Calculated properties

ordered Mg0.2Cd0.4Hg0.4Te (space group #160)
functional: LDA
heat of formation: -0.37 eV per atom